## 4H-SiC in P63mc, interstitial C, 4H polytype, charge +1, spin 1/2, about C1 symmetry
r²SCAN on HSE06 geometries results
total spin population on the C atoms: 0.84 electrons
total spin population on the Si atoms: 0.16 electrons

## cubic carbon in Fd-3m, nitrogen-vacancy (NV) center, charge -1, spin 1, about C3v symmetry
r²SCAN on HSE06 geometries results
total spin population on the C atoms: 1.99 electrons
total spin population on the N atoms: 0.01 electrons

## quartz (silicon(IV) oxide) in P3221, complex of C on the O site and C on the O site, charge -1, spin 1/2, about C1 symmetry
PBEsol on HSE06 geometries results
total spin population on the C atoms: 0.71 electrons
total spin population on the O atoms: 0.14 electrons
total spin population on the Si atoms: 0.15 electrons

## monoclinic hafnium zirconate in Pc, C on the O site, polar orthorhombic phase, Hf and Zr in alternate (001) planes, charge +3, spin 1/2, on the O site with 2 Hf and 2 Zr at a mean 2.19 Å, about C1 symmetry
PBEsol on HSE06 geometries results
total spin population on the C atoms: 0.51 electrons
total spin population on the Hf atoms: 0.10 electrons
total spin population on the O atoms: 0.29 electrons
total spin population on the Zr atoms: 0.11 electrons

## sinoite (disilicon dinitride oxide), C on the N site, charge 0, spin 1/2, about C1 symmetry
PBEsol on HSE06 geometries results
total spin population on the C atoms: 0.73 electrons
total spin population on the N atoms: 0.12 electrons
total spin population on the O atoms: 0.08 electrons
total spin population on the Si atoms: 0.06 electrons

## MgO in Fm-3m, C on O's site, charge +1, spin 3/2, about Oh symmetry
r²SCAN on HSE06 geometries results
total spin population on the C atoms: 2.18 electrons
total spin population on the Mg atoms: 0.26 electrons
total spin population on the O atoms: 0.56 electrons

## monoclinic HfO2 in P21/c, interstitial C, charge -1, spin 1/2, about C1 symmetry
PBEsol on HSE06 geometries results
remark: this charge is never the stable one
total spin population on the C atoms: 0.54 electrons
total spin population on the Hf atoms: 0.13 electrons
total spin population on the O atoms: 0.34 electrons

## β-trisilicon tetranitride, C interstitial, charge +1, spin 1/2, about C1 symmetry
HSE06 results
total spin population on the C atoms: 0.67 electrons
total spin population on the N atoms: 0.21 electrons
total spin population on the Si atoms: 0.12 electrons